Ga-substituted Pbca Hf0.5Zr0.5O2 (antipolar orthorhombic), Ga/(all cations) = 6.25%, compensating O vacancy site fraction = 1.56%, Hf15Zr15Ga2O63 SQS supercell, one configuration, matched to the polar phase's (111) plane at +3% biaxial strain, own lowest-energy orientation / HSE06 on r2SCAN+rVV10 geometries (remark: not checked against measurements) / computed bandgap (counting any defect levels) 5.39 eV
polar orthorhombic (Pca21) ZrO2 with Lu on 6.25% of the cation sites and compensating vacancies on 1.56% of the O sites, (111) film, biaxial strain ε = 0%, one quasi-random cation arrangement in a Zr30Lu2O63 cell / HSE06 on r2SCAN+rVV10 geometries (remark: not checked against measurements) / computed bandgap (counting any defect levels) 4.85 eV